{"compound": "ZnO₂H₂(001) covered by CuBS₂(101)", "method": "r2SCAN+rVV10 with HSE06 band edges", "valence band offset of the film with respect to the substrate [eV]": 2.15, "conduction band offset of the film with respect to the substrate [eV]": -0.0318}
{"compound": "CaZnF₄(001) covered by XeIF₇(001)", "method": "r2SCAN+rVV10 with HSE06 band edges", "valence band offset of the film with respect to the substrate [eV]": -0.364, "conduction band offset of the film with respect to the substrate [eV]": -3.49}
{"compound": "B₆O(011̄2) covered by SnO(001)", "method": "r2SCAN+rVV10 with HSE06 band edges", "valence band offset of the film with respect to the substrate [eV]": 1.10, "conduction band offset of the film with respect to the substrate [eV]": -1.46}
{"compound": "cubic CdS(110) covered by tetragonal GeO₂(110)", "method": "r2SCAN+rVV10 with HSE06 band edges", "valence band offset of the film with respect to the substrate [eV]": -2.24, "conduction band offset of the film with respect to the substrate [eV]": -0.596}